Formula; Theory; Remark; Migration energy along [1-30] [eV]; Lowest-direction migration energy relative to bulk [eV]; Migration barrier in the easiest direction minus the bulk's, plus the segregation energy [eV]
diffusion of the pair of substitutional Ti and a vacancy on Ni sites along the Σ5 (310)[001] symmetric tilt grain boundary in CsCl-type NiAl; PBEsol; "not checked against measurements; a path might leave an antisite behind; may depend on the cell's width; a lower path may exist"; 4.15; -0.83; -2.77